DFT results

pyrochlore Pr₂Sn₂O₇ / DFT-r2SCAN / vibrational free energy (50 K) 62 meV/atom / vibrational free energy (100 K) 60 meV/atom / vibrational free energy (200 K) 50 meV/atom / vibrational free energy (298 K) 33 meV/atom / vibrational free energy (600 K) -58 meV/atom / vibrational free energy (1000 K) -234 meV/atom
Nb₃Sb₂Te₅ (I4̄3m, cubic) / DFT-r2SCAN / formation energy -0.46 eV/atom
SrB₂O₄ (Pbcn, orthorhombic), hole transport / r2SCAN+SOC / Seebeck coefficient at 300 K (doping 1e+18 per cm³) 703 μV/K / Seebeck coefficient at 300 K (doping 1e+19 per cm³) 505 μV/K / Seebeck coefficient at 300 K (doping 1e+20 per cm³) 309 μV/K / Seebeck coefficient at 300 K (doping 1e+21 per cm³) 132 μV/K
hexagonal InGaO₃ / DFT-r2SCAN / highest phonon frequency 677 cm-1 / mean phonon frequency 357 cm-1 / Debye temperature of the mean phonon frequency 686 K / widest phonon gap 0 cm-1 / zero point energy 66.5 meV/atom / isochoric specific heat at 298 K 0.411 J/(g K)